DFT results

Mo2Pd5Ir (Amm2) was studied in AM05, where its D(E) averaged from about 0.2 eV below to about 0.2 eV above E_F equals 0.776 states/eV per atom.

Within TM, GaAl3P2As2 (Amm2) is found to have an average volume per atom of 21 Å³ per atom.

La2AgAuIn2Ga4 (C2) (+1.6% biaxial strain parallel to (001)) was studied in r²SCAN, where its longest Au bond length in the first coordination shell equals 2.730 Å and its relative change in the (001) interplanar spacing equals -1.306 %.

Within HSE06, AgPdAu6 (I4/mmm) (remark: without LO-TO splitting) is found to have a top zone-centre optical mode of 161 1/cm.